Simulation summary

DFT (PBEsol) run on rhombohedral Ti4CN3 (space group R-3m, no. 166) finished: density of states within about 0.4 eV of the Fermi energy = 0.371 states/eV per atom
DFT (PBEsol) run on BaSrGa3Al (space group P3m1), Na substituting for Sr, 1 in 4 finished: density of states within about 0.4 eV of the Fermi energy = 0.573 states/eV per atom
DFT (PBE) run on Pd (space group Fm-3m), Zn substituting for Pd, 1 in 27 (remark: doubtful) finished: density of states within about 0.4 eV of the Fermi energy = 1.392 states/eV per atom
DFT (PBEsol) run on monoclinic ordered Hf0.4Zr0.2Ti0.4N (space group C2/m, no. 12), neutral V(N) center (next to 2 Hf, 2 Ti and 2 Zr), 30-atom simulation cell finished: density of states within about 0.4 eV of the Fermi energy = 0.399 states/eV per atom
AM05 run on cubic nickel disilicide (space group Fm-3m, no. 225), neutral V(Ni) center, 24-atom simulation cell finished: density of states within about 0.4 eV of the Fermi energy = 0.290 states/eV per atom
DFT-LDA run on L11 PdPt (space group R-3m), Li substituting for Pd, 1 in 16 (remark: doubtful) finished: density of states within about 0.4 eV of the Fermi energy = 1.413 states/eV per atom
DFT-LDA run on Cu2Mn2AsSb (space group P4mm), neutral Cu vacancy, 24-atom cell (remark: not the ground state) finished: density of states within about 0.4 eV of the Fermi energy = 0.645 states/eV per atom, degree of spin polarisation around EF = -28.28 %, total magnetic moment per cell = 28 μ_B, maximum local spin moment = 3.458 μ_B
DFT (PBEsol) run on tetragonal ordered Ni3Ge0.5Si0.5 (space group P4/mmm, no. 123) (remark: doubtful) finished: density of states within about 0.4 eV of the Fermi energy = 0.527 states/eV per atom
DFT (PBE) run on Ta2N (space group P-31m), Sb substituting for Ta, 16.7% Sb finished: density of states within about 0.4 eV of the Fermi energy = 0.365 states/eV per atom
DFT (PBEsol) run on TaHf5CN5 (space group P3m1), W substituting for Ta, 1 in 4 (remark: doubtful: the cells may differ in a second way, such as a distortion that only some of them made, so their differences needn't come from the stated change) finished: density of states within about 0.4 eV of the Fermi energy = 0.254 states/eV per atom
DFT-LDA run on trigonal ordered NiP0.5As0.5 (space group P3m1, no. 156), neutral Ni(i) center, 36-atom simulation cell finished: density of states within about 0.4 eV of the Fermi energy = 0.510 states/eV per atom
r2SCAN meta-GGA run on Cu6PtNi (space group P-6m2) finished: density of states within about 0.4 eV of the Fermi energy = 0.530 states/eV per atom
DFT (PBE) run on monoclinic Ge2Si5C (space group Pm, no. 6), neutral V(Si) center (site 3 of 5), 32-atom simulation cell finished: density of states within about 0.4 eV of the Fermi energy = 0.236 states/eV per atom
RPBE run on ZrNi2 (space group Fd-3m), Pt substituting for Ni, 1 in 16 finished: density of states within about 0.4 eV of the Fermi energy = 1.016 states/eV per atom
r2SCAN meta-GGA run on trigonal VZrCN (space group P3m1, no. 156) finished: density of states within about 0.4 eV of the Fermi energy = 0.453 states/eV per atom, degree of spin polarisation around EF = 8.24 %, maximum local spin moment = 0.553 μ_B
DFT (PBE) run on orthorhombic TiNbSi4 (space group F222, no. 22), Zn(Si) center (14-fold site), 6.25% Zn-doped finished: density of states within about 0.4 eV of the Fermi energy = 0.283 states/eV per atom
DFT (PBE) run on tetragonal Fe6PtNi (space group P4/mmm, no. 123), neutral V(Fe) center (next to 8 Fe), 32-atom simulation cell finished: density of states within about 0.4 eV of the Fermi energy = 0.943 states/eV per atom, degree of spin polarisation around EF = -66.22 %, total magnetic moment per cell = 68.66 μ_B, maximum local spin moment = 2.947 μ_B
r2SCAN meta-GGA run on HfZr3Ti2N6 (space group Amm2) finished: density of states within about 0.4 eV of the Fermi energy = 0.355 states/eV per atom
PW91 run on rock-salt ZrN (space group Fm-3m) (remark: doubtful: the k-mesh, or the interpolation on it, may be too coarse) finished: density of states within about 0.4 eV of the Fermi energy = 0.316 states/eV per atom
revPBE run on tetragonal TaV2 (space group I41/amd, no. 141), Hf(V) center, -1.5% equibiaxial strain parallel to (001), Hf doping level 25% (remark: doubtful: the average over energy may be far from the value at the Fermi level itself, and can even change the other way) finished: density of states within about 0.4 eV of the Fermi energy = 1.130 states/eV per atom
DFT (PBE) run on rhombohedral ZrTa4C5 (space group R-3m, no. 166), Na(Zr) center, 1/4 substitution finished: density of states within about 0.4 eV of the Fermi energy = 0.284 states/eV per atom
r2SCAN meta-GGA run on CoPt2NiSi2 (space group R3m) finished: density of states within about 0.4 eV of the Fermi energy = 0.417 states/eV per atom
WC run on FeB-type TiSi (space group Pnma), V substituting for Ti, 25% V finished: density of states within about 0.4 eV of the Fermi energy = 0.536 states/eV per atom
DFT (PBEsol) run on Si5C4Ge (space group Cm), neutral Cu interstitial, 30-atom cell finished: density of states within about 0.4 eV of the Fermi energy = 0.092 states/eV per atom